methyl-terminated amorphous SiO2 with residual OH (2.8 Si-CH3 and 1.4 OH per nm²), a model of SiOCH, bis(ethylcyclopentadienyl)ruthenium adsorbed, 1.45 nm² supercell, gas pressure 10 Pa by transition-state theory on optB88-vdW//r2SCAN+rVV10 (remark: not checked against measurements; one patch of a glass that a learned potential made; the slab may have a lower form) → log10 of the equilibrium site occupancy (fraction of sites) by the intact molecule at 250 °C, neglecting reactions -3.6
bare W(110), 1,2-ethanedithiol adsorbed, 1.13 nm² cell, gas at 10 Pa by transition-state theory on optB88-vdW//r2SCAN+rVV10 (remark: not checked against measurements) → log10 of the equilibrium site occupancy (fraction of sites) by the intact molecule at 250 °C, neglecting reactions 0.0
OH-terminated amorphous Al2O3 (7.2 OH nm⁻²), hexafluoroacetylacetone (enol) adsorbed, 1.11 nm² supercell, gas pressure 10 Pa by transition-state theory on r2SCAN+rVV10 (remark: not checked against measurements; one patch of a glass that a learned potential made; the slab has a lower form) → log10 of the equilibrium site occupancy (fraction of sites) by the intact molecule at 250 °C, neglecting reactions -2.1
Si(110), with one H on each top Si atom, SiHCl3 adsorbed, 1.25 nm² cell, gas at 10 Pa by transition-state theory on optB88-vdW//r2SCAN+rVV10 (remark: not checked against measurements) → log10 of the equilibrium site occupancy (fraction of sites) by the intact molecule at 250 °C, neglecting reactions -8.6
OH-terminated amorphous HfO2 (6.7 OH nm⁻²), methoxo(methyl)bis(methylcyclopentadienyl)hafnium adsorbed on a full inhibitor layer of (dimethylamino)trimethylsilane (bound by SiMe3(NMe2) + H* → SiC3H9* + C2H7N; 2.5 per nm²), 1.19 nm² supercell, gas pressure 10 Pa by transition-state theory on HSE06-D3(BJ)//r2SCAN+rVV10 (remark: not checked against measurements; one patch of a glass that a learned potential made; with estimated vibrations) → log10 of the equilibrium site occupancy (fraction of sites) by the intact molecule at 250 °C, neglecting reactions -6.8
bare Ru(0001), (1-ethyl-1,4-cyclohexadiene)(ethylbenzene)ruthenium adsorbed on a full inhibitor layer of pyridine (bound by pyridine → pyridine*; 2.5 per nm²), less one molecule per cell,, 1.57 nm² cell, gas at 10 Pa by transition-state theory on optB88-vdW//r2SCAN+rVV10 (remark: not checked against measurements; with estimated vibrations) → log10 of the equilibrium site occupancy (fraction of sites) by the intact molecule at 250 °C, neglecting reactions -1.4
bare Mo(110), MoCl5 adsorbed on a full inhibitor layer of diethyl sulfide (bound by Et2S → C2H5S* + C2H5*; 2.6 per nm²), 1.54 nm² cell, gas at 10 Pa by transition-state theory on r2SCAN+rVV10 (remark: not checked against measurements; the inhibitors move aside, over an unknown barrier; with estimated vibrations) → log10 of the equilibrium site occupancy (fraction of sites) by the intact molecule at 400 °C, neglecting reactions 0.0
NH/TiN(111) (1 ML, adsorbed at the next-layer N sites), MoCl5 adsorbed, 0.93 nm² supercell, gas pressure 10 Pa by transition-state theory on optB88-vdW//r2SCAN+rVV10 (remark: not checked against measurements; crowded by its periodic images; the adsorbed molecule is an ion) → log10 of the equilibrium site occupancy (fraction of sites) by the intact molecule at 250 °C, neglecting reactions 0.0
clean Co(0001), 3-hexyne adsorbed, 0.84 nm² supercell, gas pressure 10 Pa by transition-state theory on rev-vdW-DF2//r2SCAN+rVV10 (remark: this method missed its lab check on desorption) → log10 of the equilibrium site occupancy (fraction of sites) by the intact molecule at 250 °C, neglecting reactions 0.0
OH-terminated amorphous Ta2O5 (4.7 OH nm⁻²), tricarbonyl(trimethylenemethane)ruthenium adsorbed on a full inhibitor layer of acetylacetone (enol) (bound by Hacac + OH* → C5H7O2* + H2O; 3.1 per nm²), less one molecule per cell,, 1.27 nm² supercell, gas pressure 10 Pa by transition-state theory on optB88-vdW//r2SCAN+rVV10 (remark: not checked against measurements; one patch of a glass that a learned potential made; the slab has a lower form; with estimated vibrations) → log10 of the equilibrium site occupancy (fraction of sites) by the intact molecule at 250 °C, neglecting reactions -4.1
clean (001) surface of C54-TiSi2, MoCl5 adsorbed on a full inhibitor layer of (dimethylamino)trimethylsilane (bound by SiMe3(NMe2) → SiC3H9* + C2H6N*; 1.3 per nm²), 1.57 nm² supercell, gas pressure 10 Pa by transition-state theory on r2SCAN+rVV10 (remark: not checked against measurements; the slab has a lower form; with estimated vibrations) → log10 of the equilibrium site occupancy (fraction of sites) by the intact molecule at 400 °C, neglecting reactions 0.0
amorphous Si3N4 with 4.3 NH2 and 4.3 NH per nm², carrying the product of N-H* + MoF6 → N-MoF5* + HF, H2 adsorbed, 1.16 nm² cell, gas at 10 Pa by transition-state theory on optB88-vdW//r2SCAN+rVV10 (remark: not checked against measurements; one patch of a glass that a learned potential made; the precursor's own reaction is doubtful; the slab has a lower form) → log10 of the equilibrium site occupancy (fraction of sites) by the intact molecule at 250 °C, neglecting reactions -7.1
clean Cu(111), (diethylamino)trimethylsilane adsorbed, 0.88 nm² supercell, gas pressure 10 Pa by transition-state theory on r2SCAN+rVV10 → log10 of the equilibrium site occupancy (fraction of sites) by the intact molecule at 250 °C, neglecting reactions -5.1